Calculated properties

HSE06+SOC run on Ga0.4375Al0.5625N/Ga0.6875Al0.3125N (substrate: GaN(0001)) finished: electron barrier from the first layer into the second = -0.331 eV, computed first layer's gap = 4.22 eV, computed second layer's gap = 3.80 eV